{"compound": "In3Se4", "space_group": "R-3m", "system": "Hf substituting for In (6-fold site), 1 in 12", "method": "HSE06+D3(BJ)", "near-Fermi-level density of states (DOS, window half-width ≈ 0.4 eV) [states/eV per atom]": 0.265}
{"compound": "Ta2TiZrSi8", "space_group": "Amm2, #38", "system": "neutral Va_Si center (next to 4 Si, 2 Ta and 2 Ti), 36-atom host supercell", "method": "r²SCAN+SOC", "near-Fermi-level density of states (DOS, window half-width ≈ 0.4 eV) [states/eV per atom]": 0.331}
{"compound": "Hf3Zr3Nb2N8", "space_group": "C2/m", "system": "neutral N vacancy (site 3 of 4), 48-atom cell", "method": "r²SCAN+SOC", "near-Fermi-level density of states (DOS, window half-width ≈ 0.4 eV) [states/eV per atom]": 0.329}
{"compound": "PtTiSi", "space_group": "P6_3mc, #186", "system": "neutral Ti_Si center, 36-atom host supercell", "method": "HSE06", "near-Fermi-level density of states (DOS, window half-width ≈ 0.4 eV) [states/eV per atom]": 0.303}
{"compound": "Ti2VGe2", "space_group": "P4/mbm", "system": "neutral Ge-on-V antisite, 30-atom cell", "method": "LDA", "near-Fermi-level density of states (DOS, window half-width ≈ 0.4 eV) [states/eV per atom]": 0.644}
{"compound": "SrMnSb2", "space_group": "P4/nmm", "system": "Cd substituting for Sb (8-fold site), 1 in 16", "method": "PBEsol", "remark": "not the ground state", "near-Fermi-level density of states (DOS, window half-width ≈ 0.4 eV) [states/eV per atom]": 0.744, "spin polarisation near the Fermi level [%]": -13.27, "net spin magnetization integrated over the cell [μB]": 27.77, "maximum site-projected spin moment [μB]": 3.407}
{"compound": "CoTi4", "space_group": "I4/m, #87", "system": "Ir_Co center, 1 out of 5", "method": "HSE06", "near-Fermi-level density of states (DOS, window half-width ≈ 0.4 eV) [states/eV per atom]": 0.824}
{"compound": "Ta3Mo5", "space_group": "I4mm", "system": "Ti substituting for Ta (next to 8 Mo and 6 Ta), 1 in 12", "method": "optB88-vdW", "near-Fermi-level density of states (DOS, window half-width ≈ 0.4 eV) [states/eV per atom]": 0.584}